When intermetallic SnPb3 [No. 115] is calculated with PBEsol+D3(BJ) (remark: doubtful: it includes the strain energy of another functional's geometry), the ΔE_mix vs. Fd-3m Sn and Fd-3m Pb is 17.32 meV atom⁻¹.